Simulation summary

AgGa2PSe2 (space group I-4m2) by GGA-PBEsol → formation energy -0.39 eV/atom